At the ωB97M-V/SMD//B3LYP-D4 level, the third intermediate in the aqueous cleavage of the Zr-O bond of Zr(OH)3-OZr(OH)3 (a cluster model of ZrO2) by HF2⁻ (2 further explicit waters, etchant at 1 mol/L, a path on which the metal first binds the new group; at this point: with the bond whole and a new group other than water on the metal) shows a Zr-O Wiberg bond order (bond to the leaving group) of 0.41, an intrinsic atomic orbital charge on the central Zr of 1.77 e and an intrinsic atomic orbital charge on the leaving O of -0.84 e.